Relaxed structures from a DFT study of Al on Zr's site near the interface of amorphous ZrO2 on amorphous Al2O3

They can include metastable forms and reference structures, such as a clean host or a free molecule. Learned potentials proposed many of the starting structures, and made any amorphous part.

A periodic cell (Al53O158Zr39, charge +1), relaxed in HSE06:
250
Lattice="11 0 0 0 11 0 0 0 23.5601" pbc="T T T"
Al 3.278 7.134 0.026
O 0.705 4.499 0.103
Zr 0.039 6.538 0.133
Zr 1.114 9.455 0.341
Zr 4.618 2.286 0.429
O 9.611 3.084 0.494
O 3.733 5.416 0.51
O 2.314 0.152 0.553
O 7.113 7.218 0.553
Zr 8.116 1.823 0.814
Zr 4.465 9.992 0.952
O 10.101 8.254 1.067
Zr 8.068 8.865 1.06
O 1.69 7.558 1.173
O 4.376 7.784 1.354
O 8.532 10.951 1.428
O 7.448 4.955 1.622
O 0.844 1.921 1.654
O 6.288 9.771 1.684
Zr 5.339 5.799 1.855
O 4.394 1.124 1.996
O 5.01 3.715 1.992
Zr 10.972 3.801 2.128
O 10.294 5.832 2.076
O 0.836 9.746 2.35
O 3.392 9.914 2.639
Zr 2.075 0.573 2.727
O 7.035 1.717 2.669
O 1.609 4.301 2.984
Zr 10.718 7.939 3.046
Zr 3.015 7.966 3.135
O 8.438 8.942 3.132
O 3.947 6.181 3.327
Zr 7.331 10.779 3.274
O 6.623 6.646 3.405
O 9.44 3.525 3.548
Zr 8.227 5.281 3.452
Zr 5.108 2.484 3.619
O 1.385 6.956 3.712
O 3.227 1.637 4.087
O 9.383 6.889 4.324
O 0.934 0.677 4.426
O 6.928 3.944 4.354
O 8.842 0.487 4.455
Zr 2.51 5.136 4.501
O 6.189 9.668 4.551
O 4.306 4.029 4.664
O 0.039 8.898 4.849
Zr 7.445 7.939 4.865
Zr 8.291 2.42 5.001
O 3.466 8.47 5.038
O 6.287 1.593 5.186
O 1.714 3.513 5.533
Zr 10.453 10.727 5.547
O 7.47 5.996 5.784
Zr 2.211 1.464 5.9
Zr 5.613 4.941 6.01
O 8.845 9.02 5.964
O 1.425 6.101 6.132
O 10.108 1.926 6.166
Zr 10.575 7.282 6.188
Zr 4.711 9.445 6.17
O 4.013 0.412 6.278
O 10.096 5.243 6.307
O 4.033 6.072 6.47
O 6.434 8.349 6.643
O 1.2 10.911 6.814
O 8.024 3.257 6.856
O 4.827 3.317 7.144
Zr 0.718 4.246 7.116
Zr 5.632 1.403 7.247
O 7.662 0.748 7.345
O 0.906 8.226 7.502
Zr 8.45 5.185 7.606
Zr 7.767 9.687 7.589
O 9.807 10.629 7.594
Zr 2.65 7.049 7.657
O 1.679 2.469 7.764
O 9.345 7.173 7.858
O 5.749 10.386 7.945
Zr 9.301 1.807 8.001
O 6.402 5.191 7.95
O 3.715 8.787 7.961
O 10.112 3.787 8.444
O 1.687 5.406 8.497
Zr 0.543 10.011 8.567
O 3.918 1.002 8.919
O 6.145 2.288 9.031
Zr 5.14 4.08 9.08
O 0.099 1.241 9.234
O 8.31 9.223 9.456
Zr 4.297 10.101 9.543
Zr 2.259 1.839 9.588
O 4.266 5.936 9.625
O 8.568 5.484 9.652
O 2.102 10.433 9.803
O 8.587 2.408 9.947
O 3.317 3.572 9.912
O 10.447 0.263 10.05
Zr 9.442 7.367 9.969
O 2.376 7.382 10.143
O 0.053 8.618 10.094
O 5.77 8.595 10.216
Zr 2.271 5.329 10.447
O 0.906 3.792 10.633
Zr 9.748 4.015 10.607
O 5.907 0.12 10.695
Zr 6.85 1.92 10.868
O 5.95 3.844 10.987
O 10.616 6.034 11.099
Zr 4.527 7.266 11.101
Zr 7.254 9.622 11.17
O 3.622 9.127 11.416
Zr 1.547 8.936 11.508
O 1.981 1.561 11.612
O 8.449 7.9 11.624
O 8.287 0.467 11.867
Al 10.108 0.612 11.86
O 10.416 2.355 12.016
O 8.408 4.329 12.188
O 3.267 5.953 12.203
O 6.247 6.493 12.156
Al 1.016 3.078 12.276
Al 6.676 4.767 12.251
O 0.019 10.173 12.364
O 6.597 2.135 12.918
Al 10.801 6.222 12.859
O 1.154 7.422 12.962
Al 7.569 7.349 13.12
O 6.957 9.123 13.145
Al 2.659 1.177 13.17
O 0.621 4.669 13.195
O 2.119 10.452 13.52
O 4.286 0.653 13.639
Al 8.146 1.35 13.595
O 2.215 2.873 13.629
O 9.13 6.309 13.673
Al 2.776 6.604 13.804
O 9.802 0.671 13.902
O 6.691 4.622 14.026
O 3.595 8.188 14.126
Al 0.336 10.617 14.133
Al 8.481 4.557 14.159
Al 5.639 1.561 14.28
O 8.751 2.822 14.442
Al 3.649 10.007 14.428
O 4.419 5.86 14.642
O 7.007 0.47 14.706
Al 1.498 4.083 14.849
Al 6.869 9.697 14.828
O 6.801 7.332 14.882
O 0.885 1.176 15.08
Al 10.263 2.105 15.13
O 1.956 5.825 15.221
Al 4.937 7.523 15.179
Al 5.445 4.607 15.269
O 5.201 9.502 15.416
O 5.234 2.797 15.505
O 10.839 3.818 15.535
O 10.825 9.613 15.46
O 8.235 9.182 15.819
O 3.19 10.925 15.907
O 8.448 5.202 15.967
Al 8.208 7.315 16.086
O 2.382 3.205 16.188
Al 2.205 1.372 16.254
O 9.972 7.071 16.403
O 9.663 1.202 16.524
Al 10.244 5.185 16.631
Al 9.322 10.402 16.577
Al 0.043 8.43 16.745
O 4.34 7.349 16.831
O 5.858 4.857 17.033
Al 2.267 6.242 16.98
Al 4.37 10.363 17.192
Al 5.52 2.432 17.302
O 1.636 7.91 17.335
O 5.338 0.762 17.54
O 7.269 2.852 17.493
Al 7.647 4.657 17.499
O 0.726 5.499 17.532
O 7.348 7.159 17.656
Al 8.514 1.654 17.755
O 8.022 10.979 17.804
O 2.484 1.557 17.948
O 10.332 9.676 17.856
Al 2.54 3.402 17.977
Al 5.613 7.636 17.991
O 9.587 4.377 18.121
O 3.196 5.185 18.068
O 5.532 9.358 18.174
O 2.958 10.087 18.342
O 4.41 3.178 18.572
Al 4.91 4.985 18.619
Al 2.143 8.663 18.863
Al 6.864 10.268 18.884
O 1.164 3.543 19.141
Al 0.15 5.038 19.215
O 7.603 5.117 19.234
O 9.102 2.066 19.329
O 5.317 6.585 19.342
Al 2.679 0.505 19.439
Al 7.992 6.968 19.448
Al 10.69 10.375 19.447
O 0.854 0.633 19.738
O 9.72 6.881 19.656
O 7.623 8.859 19.682
Al 8.803 3.848 19.778
O 0.699 8.99 19.845
O 1.121 6.249 20.137
O 3.065 7.917 20.129
O 6.69 0.43 20.282
Al 1 2.302 20.389
O 5.344 4.442 20.446
O 2.75 1.994 20.467
Al 3.975 3.217 20.564
Al 0.006 7.553 20.591
O 9.44 10.795 20.587
Al 8.245 1.287 20.727
O 10.25 4.249 20.73
O 3.756 10.627 20.713
Al 2.693 6.306 20.967
O 7.838 3.057 21.074
Al 5.713 6.085 21.171
O 7.248 6.974 21.164
O 2.975 4.525 21.313
Al 5.256 0.306 21.433
Al 7.227 8.712 21.393
Al 3.963 8.878 21.352
O 5.062 2.241 21.586
O 5.645 9.38 21.723
Al 6.367 3.476 21.842
O 4.311 6.959 21.911
O 0.425 2.396 22.083
O 0.046 8.06 22.298
Al 9.49 10.633 22.336
O 8.427 1.013 22.503
Al 10.328 3.848 22.529
O 6.374 5.081 22.601
O 1.935 6.337 22.611
O 8.375 9.288 22.607
O 9.396 5.49 22.944
O 3.096 8.942 22.994
Al 2.472 4.548 23.082
O 0.024 10.948 23.091
O 5.065 0.397 23.206
O 2.743 2.781 23.426
Al 1.251 1.538 23.484
O 6.564 2.713 23.513
Al 7.744 5.673 23.55

A periodic cell (Al53O158Zr39, charge -1), relaxed in HSE06:
250
Lattice="11 0 0 0 11 0 0 0 23.5601" pbc="T T T"
Al 7.729 5.674 0.045
O 0.696 4.514 0.13
Al 3.276 7.147 0.062
Zr 0.023 6.551 0.171
Zr 4.607 2.278 0.426
Zr 1.068 9.463 0.375
O 9.584 3.091 0.509
O 3.731 5.426 0.522
O 2.252 0.152 0.569
O 7.1 7.226 0.578
Zr 8.086 1.812 0.803
Zr 8.035 8.897 1.037
Zr 4.426 10.01 1.006
O 10.069 8.267 1.064
O 1.668 7.563 1.22
O 4.352 7.779 1.412
O 8.524 10.952 1.41
O 0.817 1.948 1.673
O 7.408 4.96 1.665
O 6.264 9.788 1.693
Zr 5.309 5.813 1.929
O 4.301 1.102 1.976
O 4.965 3.708 1.998
O 10.265 5.855 2.104
Zr 10.926 3.819 2.19
O 0.736 9.768 2.375
O 6.897 1.648 2.543
O 3.29 9.886 2.653
Zr 2 0.574 2.765
O 1.546 4.294 3.101
Zr 10.592 8.005 3.095
O 8.431 8.927 3.119
Zr 2.921 7.939 3.195
Zr 7.31 10.79 3.32
O 3.857 6.151 3.356
Zr 8.182 5.266 3.524
O 6.58 6.64 3.46
Zr 5.083 2.442 3.597
O 9.425 3.522 3.589
O 1.249 7.013 3.859
O 3.205 1.594 4.102
O 6.912 3.912 4.347
O 8.889 0.559 4.352
O 9.343 6.896 4.406
O 0.888 0.663 4.471
O 6.128 9.649 4.531
Zr 2.562 5.032 4.607
O 4.332 3.978 4.708
Zr 7.419 7.972 4.948
O 10.926 8.905 4.949
O 6.277 1.529 5.077
O 3.439 8.47 5.052
Zr 8.293 2.384 5.163
O 1.751 3.399 5.633
Zr 10.327 10.743 5.629
O 7.455 5.998 5.84
Zr 2.21 1.391 5.936
O 8.639 9.302 5.905
Zr 5.701 4.837 6.093
Zr 10.812 7.088 6.105
O 10.122 5.036 6.236
O 1.514 5.929 6.211
Zr 4.672 9.422 6.224
O 4.018 0.413 6.322
O 10.016 1.851 6.382
O 4.095 6.005 6.507
O 6.382 8.371 6.687
O 7.731 3.39 6.797
O 1.201 10.837 6.811
O 7.731 0.819 7.04
Zr 5.708 1.417 7.203
O 4.79 3.262 7.197
Zr 0.657 4.075 7.201
O 1.053 8.105 7.499
Zr 8.468 5.137 7.598
O 9.596 7.001 7.744
Zr 7.702 9.782 7.671
O 9.863 10.471 7.72
Zr 2.781 6.917 7.809
O 1.558 2.298 7.863
O 3.732 8.754 8.014
O 5.728 10.468 7.974
O 6.385 5.171 8.068
Zr 9.28 1.508 8.364
O 10.021 3.645 8.476
Zr 0.682 9.869 8.502
O 1.578 5.325 8.568
O 6.241 2.247 8.996
O 3.893 1.06 9.088
Zr 5.113 3.996 9.139
O 8.165 8.652 9.245
O 7.987 0.107 9.516
O 4.148 5.932 9.512
O 8.63 5.473 9.65
Zr 4.324 10.151 9.646
O 10.846 0.852 9.732
Zr 2.172 1.795 9.71
O 2.125 10.413 9.836
Zr 9.535 7.321 9.877
O 3.254 3.578 9.993
O 2.317 7.374 10.141
O 0.024 8.735 10.112
O 8.674 2.446 10.165
O 5.769 8.592 10.186
Zr 2.153 5.32 10.512
O 0.845 3.672 10.662
Zr 9.748 4.058 10.652
Zr 6.889 1.717 10.839
O 5.774 0.027 10.916
O 6.005 3.779 10.974
Zr 4.544 7.246 11.024
Zr 7.408 9.629 10.953
O 10.757 6.019 11.078
Al 10.194 0.74 11.431
O 3.621 9.065 11.428
Zr 1.559 8.999 11.542
O 8.593 7.921 11.579
O 1.952 1.539 11.723
O 8.446 0.463 11.972
O 6.293 6.464 12.088
O 8.469 4.396 12.238
Al 6.708 4.726 12.236
O 3.29 5.971 12.18
O 10.443 2.278 12.296
Al 1.015 3.07 12.348
O 10.996 10.379 12.269
O 6.658 2.098 12.882
Al 10.81 6.267 12.852
Al 7.613 7.391 13.02
O 1.155 7.467 12.956
O 7.016 9.133 13.028
O 0.659 4.724 13.172
Al 2.555 1.194 13.32
O 2.112 10.362 13.465
Al 8.214 1.263 13.621
O 2.301 2.99 13.624
O 4.218 0.686 13.695
O 9.161 6.354 13.681
Al 2.797 6.611 13.779
O 6.715 4.597 14.019
Al 0.293 10.606 14.047
O 3.604 8.172 14.119
Al 5.651 1.551 14.219
Al 8.51 4.546 14.16
Al 3.649 9.988 14.401
O 9.641 0.435 14.463
O 8.783 2.786 14.454
O 4.451 5.845 14.62
O 6.962 0.442 14.682
Al 6.896 9.661 14.727
Al 1.535 4.127 14.841
O 6.819 7.376 14.834
O 1 1.206 14.861
Al 4.959 7.521 15.144
Al 10.295 2.131 15.163
O 1.993 5.853 15.219
Al 5.465 4.584 15.251
O 0.005 9.536 15.378
O 5.214 9.491 15.367
O 5.271 2.771 15.503
O 10.864 3.867 15.497
O 8.302 9.207 15.733
O 3.168 10.896 15.908
O 8.48 5.191 15.953
Al 8.24 7.378 16.032
Al 2.196 1.359 16.239
O 2.358 3.187 16.187
Al 9.441 10.546 16.304
O 9.986 7.084 16.417
Al 10.268 5.214 16.624
O 9.989 1.371 16.723
Al 0.065 8.451 16.729
O 4.327 7.328 16.797
O 5.876 4.856 17.016
Al 2.313 6.269 16.975
Al 4.368 10.36 17.174
Al 5.583 2.407 17.295
O 1.647 7.914 17.357
O 7.329 2.868 17.496
Al 7.662 4.683 17.481
O 0.76 5.508 17.523
O 8.071 0.082 17.649
O 5.383 0.731 17.587
O 7.353 7.166 17.602
O 10.354 9.777 17.73
Al 8.647 1.723 17.76
O 2.491 1.545 17.933
Al 5.614 7.632 17.944
Al 2.549 3.393 17.969
O 9.617 4.415 18.135
O 3.21 5.168 18.056
O 5.546 9.35 18.103
O 2.974 10.089 18.356
O 4.441 3.164 18.55
Al 4.924 4.977 18.601
Al 6.864 10.375 18.72
Al 2.127 8.683 18.874
O 1.171 3.547 19.14
Al 0.17 5.047 19.204
O 7.607 5.152 19.215
O 5.299 6.597 19.304
Al 2.67 0.512 19.441
O 9.141 2.111 19.37
Al 7.993 7.029 19.392
Al 10.656 10.41 19.361
O 7.63 8.947 19.575
O 0.847 0.64 19.732
O 9.708 6.929 19.655
Al 8.805 3.894 19.791
O 0.647 9.011 19.798
O 1.113 6.266 20.148
O 6.684 0.46 20.225
O 3.028 7.95 20.165
Al 0.981 2.307 20.389
O 5.324 4.468 20.439
O 2.74 2.017 20.451
O 9.432 10.817 20.55
Al 3.964 3.237 20.568
Al 10.995 7.58 20.595
Al 8.227 1.314 20.706
O 3.726 10.651 20.732
O 10.252 4.285 20.751
Al 2.683 6.327 20.995
O 7.813 3.084 21.055
Al 5.722 6.127 21.144
O 7.224 7.06 21.082
O 2.962 4.541 21.331
Al 7.231 8.799 21.286
Al 5.254 0.314 21.415
Al 3.952 8.901 21.375
O 5.053 2.256 21.578
O 5.643 9.417 21.666
Al 6.354 3.507 21.837
O 4.312 6.977 21.91
O 0.414 2.41 22.091
O 0.053 8.071 22.308
Al 9.476 10.646 22.298
O 8.402 1.023 22.477
Al 10.319 3.866 22.555
O 6.416 5.126 22.556
O 1.931 6.356 22.64
O 8.353 9.307 22.565
O 9.381 5.505 22.978
O 3.101 8.949 23.03
Al 2.463 4.562 23.104
O 10.992 10.952 23.088
O 5.038 0.389 23.201
O 2.732 2.787 23.432
Al 1.225 1.554 23.506
O 6.544 2.747 23.497

A periodic cell (Al53O158Zr39, net moment 1 μB), relaxed in HSE06:
250
Lattice="11 0 0 0 11 0 0 0 23.5601" pbc="T T T"
O 0.684 4.506 0.145
Al 3.26 7.135 0.067
Zr 0.007 6.552 0.152
Zr 4.595 2.253 0.429
Zr 1.077 9.458 0.391
O 9.582 3.077 0.516
O 3.711 5.412 0.539
O 7.104 7.245 0.537
O 2.266 0.149 0.585
Zr 8.088 1.798 0.811
Zr 8.041 8.899 1.041
Zr 4.442 9.986 1.014
O 10.082 8.269 1.062
O 1.65 7.547 1.237
O 4.348 7.766 1.411
O 8.525 10.948 1.436
O 7.395 4.976 1.621
O 0.826 1.943 1.677
O 6.276 9.786 1.711
Zr 5.297 5.787 1.905
O 4.322 1.084 1.995
O 4.964 3.683 2.01
O 10.221 5.854 2.112
Zr 10.954 3.811 2.163
O 0.757 9.762 2.396
O 6.931 1.646 2.612
O 3.313 9.877 2.673
Zr 2.054 0.587 2.76
O 1.54 4.293 3.127
Zr 10.617 7.992 3.078
O 8.453 8.923 3.111
Zr 2.934 7.939 3.212
Zr 7.344 10.764 3.347
Zr 8.221 5.314 3.431
O 3.874 6.147 3.359
O 6.602 6.66 3.424
Zr 5.119 2.433 3.612
O 9.434 3.564 3.561
O 1.254 7.014 3.873
O 3.226 1.638 4.099
O 8.926 0.625 4.306
O 6.922 3.942 4.287
O 9.355 6.918 4.401
O 0.947 0.688 4.471
O 6.106 9.61 4.515
Zr 2.586 5.036 4.605
O 4.363 3.986 4.696
Zr 7.436 7.949 4.902
Zr 8.3 2.471 5.033
O 10.929 8.911 4.96
O 3.432 8.425 5.09
O 6.363 1.541 5.188
Zr 10.367 10.772 5.548
O 1.833 3.416 5.692
O 7.482 5.989 5.798
O 8.57 9.449 5.769
Zr 2.266 1.38 5.953
Zr 5.727 4.836 6.049
Zr 10.855 7.157 6.132
O 4.085 0.362 6.188
O 1.576 5.97 6.213
Zr 4.709 9.404 6.206
O 10.021 1.89 6.26
O 10.194 5.164 6.323
O 4.15 6.014 6.514
O 6.455 8.328 6.683
O 7.857 3.403 6.761
O 1.227 10.848 6.802
O 4.82 3.294 7.18
Zr 0.743 4.151 7.226
Zr 5.653 1.396 7.297
O 1.056 8.112 7.529
O 7.721 0.805 7.573
Zr 8.481 5.205 7.562
Zr 7.755 9.716 7.591
O 9.866 10.505 7.595
O 9.431 7.243 7.721
Zr 2.84 6.947 7.793
O 1.454 2.292 7.899
O 5.765 10.393 7.947
O 6.424 5.195 8.033
O 3.757 8.758 8.044
Zr 9.467 1.654 8.199
O 10.073 3.712 8.463
Zr 0.646 9.903 8.496
O 1.609 5.394 8.589
O 3.86 0.998 8.662
O 6.054 2.294 9.101
Zr 5.103 4.102 9.098
O 4.141 6.007 9.496
O 8.354 9.205 9.456
O 8.643 5.548 9.6
Zr 4.315 10.236 9.649
O 10.673 0.732 9.668
Zr 2.308 1.81 9.669
O 2.114 10.438 9.768
O 3.243 3.611 9.928
Zr 9.487 7.421 9.91
O 8.56 2.44 9.976
O 0.045 8.715 10.118
O 2.313 7.391 10.249
O 5.784 8.629 10.253
Zr 2.126 5.341 10.549
Zr 9.703 4.064 10.614
O 6 0.125 10.676
O 0.805 3.726 10.656
Zr 6.846 1.952 10.908
O 5.92 3.896 11.005
Zr 4.482 7.297 11.045
O 10.691 6.052 11.078
Zr 7.322 9.614 11.181
O 3.691 1.048 11.268
Al 10.242 0.701 11.408
O 3.625 9.129 11.414
O 1.576 1.437 11.583
O 8.494 7.866 11.6
Zr 1.553 9.004 11.565
O 8.415 0.458 11.825
O 10.287 2.325 12.156
O 8.383 4.375 12.167
O 3.305 5.944 12.198
O 6.237 6.537 12.154
Al 0.914 3.025 12.317
Al 6.65 4.819 12.264
O 10.969 10.339 12.293
Al 2.847 1.145 12.881
O 6.651 2.1 12.93
Al 10.817 6.242 12.858
O 1.161 7.446 12.959
Al 7.594 7.355 13.116
O 7.026 9.133 13.146
O 0.648 4.675 13.161
O 2.152 10.45 13.397
O 2.28 2.843 13.483
Al 8.245 1.276 13.589
O 9.156 6.299 13.665
O 4.307 0.646 13.806
Al 2.829 6.6 13.806
O 6.71 4.627 14.027
O 3.608 8.193 14.119
Al 0.336 10.685 14.065
Al 8.498 4.543 14.164
Al 5.687 1.565 14.317
O 9.631 0.439 14.394
O 8.806 2.801 14.42
Al 3.63 10.015 14.428
O 4.456 5.881 14.64
O 7.022 0.47 14.717
Al 1.551 4.049 14.792
Al 6.898 9.71 14.835
O 6.834 7.344 14.887
O 0.872 1.224 15.006
Al 10.272 2.129 15.225
O 1.988 5.802 15.196
Al 4.961 7.553 15.178
Al 5.473 4.628 15.281
O 0.003 9.55 15.351
O 5.223 9.488 15.416
O 5.282 2.83 15.514
O 10.88 3.853 15.512
O 8.306 9.204 15.778
O 3.095 10.811 15.932
O 8.472 5.17 15.967
O 2.417 3.173 16.13
Al 8.234 7.381 16.1
Al 2.204 1.336 16.191
Al 9.451 10.541 16.302
O 9.985 7.081 16.406
Al 10.257 5.193 16.622
O 9.839 1.342 16.723
Al 0.07 8.457 16.698
O 4.345 7.359 16.825
O 5.877 4.883 17.042
Al 2.267 6.238 16.96
Al 4.345 10.336 17.185
Al 5.53 2.427 17.3
O 1.642 7.899 17.338
O 5.283 0.763 17.478
O 7.275 2.856 17.523
Al 7.663 4.657 17.504
O 0.735 5.499 17.53
O 8.018 0.017 17.722
O 7.353 7.178 17.656
O 10.359 9.774 17.716
Al 8.537 1.667 17.798
O 2.453 1.541 17.906
Al 2.53 3.378 17.937
O 3.197 5.164 18.028
Al 5.612 7.645 17.989
O 9.594 4.401 18.139
O 5.542 9.368 18.171
O 2.963 10.073 18.377
O 4.407 3.17 18.563
Al 4.901 4.984 18.606
Al 6.904 10.28 18.832
Al 2.115 8.661 18.867
O 1.163 3.544 19.129
Al 0.148 5.038 19.209
O 7.595 5.128 19.24
O 5.287 6.592 19.337
Al 2.651 0.51 19.425
O 9.094 2.094 19.378
Al 7.986 6.977 19.443
Al 10.651 10.404 19.351
O 0.831 0.637 19.733
O 9.704 6.873 19.673
O 7.639 8.874 19.664
Al 8.792 3.869 19.805
O 0.628 8.993 19.783
O 1.105 6.25 20.152
O 3.009 7.937 20.174
O 6.674 0.434 20.261
O 2.728 2.003 20.447
Al 0.972 2.307 20.383
O 5.316 4.448 20.444
O 9.425 10.803 20.546
Al 3.95 3.224 20.561
Al 10.989 7.565 20.587
Al 8.217 1.3 20.733
O 3.714 10.64 20.744
O 10.25 4.25 20.752
Al 2.667 6.316 21.001
O 7.815 3.075 21.1
O 7.22 6.991 21.148
Al 5.687 6.098 21.165
O 2.953 4.529 21.338
Al 5.236 0.296 21.427
Al 7.212 8.729 21.367
Al 3.928 8.894 21.38
O 5.033 2.24 21.592
O 5.627 9.383 21.698
Al 6.335 3.484 21.851
O 4.286 6.961 21.928
O 0.414 2.401 22.097
O 0.041 8.061 22.301
Al 9.494 10.627 22.29
O 8.419 1.002 22.497
Al 10.307 3.846 22.553
O 6.351 5.093 22.593
O 1.913 6.341 22.649
O 8.366 9.297 22.582
O 9.373 5.492 22.966
O 3.081 8.937 23.043
Al 2.452 4.547 23.105
O 0.006 10.941 23.091
O 5.034 0.369 23.213
O 2.724 2.777 23.443
Al 1.223 1.537 23.502
O 6.533 2.71 23.516
Al 7.709 5.69 23.552

A periodic cell (Al52O158Zr40), relaxed in r2SCAN:
250
Lattice="11 0 0 0 11 0 0 0 23.5601" pbc="T T T"
Al 3.303 7.134 0.036
O 0.703 4.512 0.11
Zr 0.031 6.553 0.149
Zr 1.091 9.457 0.343
Zr 4.613 2.283 0.4
O 2.284 0.147 0.543
O 9.597 3.108 0.484
O 3.742 5.411 0.506
O 7.081 7.22 0.57
Zr 8.097 1.826 0.783
O 10.075 8.274 1.042
Zr 8.036 8.902 1.017
Zr 4.445 10.006 0.987
O 1.665 7.548 1.238
O 4.364 7.774 1.393
O 8.549 10.958 1.402
O 0.823 1.931 1.641
O 7.436 4.942 1.602
O 6.279 9.79 1.707
Zr 5.337 5.82 1.895
O 4.317 1.105 1.965
O 4.982 3.718 1.99
O 10.229 5.847 2.109
Zr 10.964 3.795 2.153
O 0.756 9.771 2.369
O 6.925 1.663 2.549
Zr 2.026 0.573 2.746
O 3.319 9.885 2.657
O 1.607 4.306 3.03
Zr 10.606 8.02 3.068
O 8.469 8.941 3.114
Zr 2.932 7.938 3.189
Zr 7.344 10.801 3.324
Zr 8.249 5.292 3.419
O 3.896 6.159 3.363
O 6.632 6.655 3.42
Zr 5.114 2.446 3.574
O 9.464 3.516 3.566
O 1.254 6.986 3.894
O 3.247 1.588 4.097
O 6.947 3.952 4.299
O 8.928 0.607 4.361
O 0.902 0.705 4.449
O 9.35 6.912 4.405
O 6.129 9.662 4.527
Zr 2.56 5.044 4.587
O 4.331 3.959 4.726
Zr 7.416 7.973 4.928
O 10.966 8.933 4.937
O 6.316 1.551 5.088
Zr 8.325 2.457 5.117
O 3.435 8.475 5.066
O 1.689 3.407 5.57
Zr 10.368 10.76 5.6
Zr 2.266 1.436 5.917
O 7.4 6.048 5.891
O 8.658 9.316 5.866
Zr 5.695 4.813 6.093
Zr 10.823 7.092 6.07
O 10.063 5.041 6.207
O 1.495 5.888 6.238
Zr 4.676 9.433 6.233
O 4.065 0.432 6.359
O 10.08 1.967 6.423
O 4.083 6 6.504
O 6.399 8.398 6.703
O 7.647 3.424 6.758
O 1.27 10.867 6.771
O 7.801 0.819 7.049
Zr 5.779 1.445 7.208
O 4.753 3.23 7.238
Zr 0.598 4.053 7.159
O 1.071 8.097 7.486
Zr 8.402 5.205 7.573
Zr 7.752 9.78 7.642
O 9.588 7.044 7.72
O 9.915 10.472 7.694
Zr 2.781 6.878 7.829
O 1.675 2.374 7.855
O 3.729 8.76 8.043
O 5.789 10.502 8.017
O 6.328 5.153 8.114
Zr 9.281 1.561 8.341
Zr 0.779 9.89 8.445
O 9.887 3.702 8.492
O 1.508 5.296 8.611
O 6.447 2.3 8.998
O 3.995 1.169 9.167
Zr 5.065 3.955 9.169
O 8.134 8.676 9.254
O 0.028 0.933 9.516
O 4.099 5.919 9.489
O 8.172 0.136 9.635
O 8.532 5.606 9.642
Zr 4.359 10.179 9.649
Zr 2.187 1.806 9.703
Zr 9.56 7.431 9.841
O 2.195 10.467 9.828
O 3.182 3.595 10.146
O 0.021 8.85 10.098
O 2.25 7.376 10.17
O 5.781 8.607 10.201
O 8.928 2.347 10.42
Zr 9.641 4.252 10.596
Zr 2.043 5.33 10.576
O 0.668 3.62 10.721
O 5.807 0.068 10.924
Zr 6.927 1.743 10.909
O 5.997 3.769 10.994
Zr 4.554 7.222 11.011
Zr 7.397 9.633 11.002
O 10.731 6.074 11.081
Zr 10.25 0.85 11.421
O 3.646 9.059 11.424
O 8.608 7.938 11.595
Zr 1.59 8.953 11.559
O 1.655 1.456 11.747
O 8.316 0.455 12.133
O 6.293 6.454 12.089
O 3.301 5.976 12.171
O 8.433 4.364 12.264
Al 6.659 4.711 12.288
O 10.904 10.208 12.346
Al 0.984 3.14 12.416
O 6.559 2.111 12.94
O 10.511 2.258 12.871
Al 10.788 6.31 12.878
Al 7.608 7.382 13.031
O 1.153 7.472 12.968
O 6.983 9.116 13.049
O 0.758 4.819 13.114
Al 2.417 1.157 13.347
O 2.064 10.281 13.434
O 2.309 2.986 13.603
O 4.113 0.664 13.661
O 9.143 6.345 13.683
Al 8.078 1.228 13.768
Al 2.793 6.578 13.781
O 6.683 4.597 14.056
O 3.592 8.143 14.102
Al 0.268 10.509 14.1
Al 5.523 1.531 14.24
Al 8.474 4.507 14.218
Al 3.608 9.954 14.392
O 9.573 0.359 14.504
O 8.632 2.743 14.573
O 4.425 5.813 14.619
O 6.82 0.404 14.742
O 1.031 1.123 14.814
Al 1.544 4.135 14.85
O 6.79 7.367 14.84
Al 6.851 9.615 14.766
Al 10.283 2.119 14.994
Al 4.93 7.491 15.149
O 1.988 5.85 15.229
Al 5.427 4.554 15.282
O 10.812 3.906 15.362
O 5.165 9.45 15.392
O 0 9.459 15.41
O 5.205 2.745 15.544
O 8.274 9.186 15.76
O 3.148 10.866 15.906
O 8.453 5.199 15.957
Al 8.221 7.355 16.043
O 2.284 3.15 16.183
Al 2.15 1.311 16.255
Al 9.422 10.544 16.321
O 9.966 7.058 16.435
Al 10.261 5.197 16.6
O 10.065 1.416 16.656
O 4.279 7.291 16.803
Al 0.042 8.412 16.782
O 5.864 4.858 17.025
Al 2.332 6.265 16.983
Al 4.363 10.318 17.162
Al 5.596 2.36 17.322
O 1.636 7.891 17.381
O 7.332 2.863 17.506
Al 7.649 4.682 17.488
O 0.764 5.475 17.493
O 8.103 0.13 17.611
O 5.417 0.673 17.608
O 7.329 7.145 17.602
Al 8.728 1.774 17.711
O 10.336 9.766 17.743
O 2.515 1.523 17.933
Al 5.588 7.601 17.943
Al 2.54 3.368 17.959
O 9.612 4.388 18.104
O 3.208 5.13 18.053
O 5.548 9.316 18.092
O 2.981 10.074 18.355
O 4.447 3.127 18.555
Al 4.919 4.946 18.609
Al 6.852 10.408 18.659
Al 2.133 8.674 18.877
O 1.163 3.526 19.124
Al 0.179 5.035 19.182
O 7.618 5.158 19.22
O 5.273 6.576 19.307
Al 2.681 0.496 19.446
O 9.183 2.108 19.355
Al 8.006 7.045 19.372
Al 10.657 10.4 19.363
O 7.648 8.972 19.537
O 9.724 6.936 19.612
O 0.854 0.623 19.718
Al 8.812 3.89 19.777
O 0.659 9.01 19.802
O 1.125 6.259 20.124
O 6.694 0.465 20.2
O 3.044 7.941 20.158
Al 0.971 2.288 20.37
O 5.332 4.45 20.428
O 2.732 2.002 20.46
O 9.438 10.815 20.548
Al 3.964 3.216 20.558
Al 0.003 7.571 20.576
Al 8.243 1.309 20.678
O 10.256 4.305 20.729
O 3.739 10.644 20.732
O 7.825 3.077 21.038
Al 2.693 6.319 20.974
Al 5.734 6.127 21.12
O 7.234 7.075 21.06
Al 7.25 8.82 21.249
O 2.968 4.533 21.314
Al 5.277 0.312 21.4
Al 3.971 8.894 21.363
O 5.061 2.242 21.568
O 5.66 9.416 21.666
Al 6.36 3.505 21.809
O 4.33 6.973 21.908
O 0.403 2.407 22.069
O 0.066 8.077 22.29
Al 9.486 10.652 22.294
O 8.402 1.023 22.463
Al 10.324 3.871 22.523
O 6.422 5.129 22.525
O 8.369 9.303 22.55
O 1.944 6.358 22.625
O 9.39 5.52 22.943
O 3.104 8.936 23.015
Al 2.468 4.554 23.084
O 0.011 10.963 23.074
O 5.082 0.39 23.195
O 2.725 2.778 23.409
Al 1.232 1.536 23.467
O 6.551 2.767 23.481
Al 7.736 5.689 23.551
